formula	space group	functional	calculated smallest direct gap [eV]
Hf2TiO6 (hafnium titanium oxide)	P-3m1	DFT-r2SCAN	2.385
InAlPAs	P3m1	PBEsol0	2.076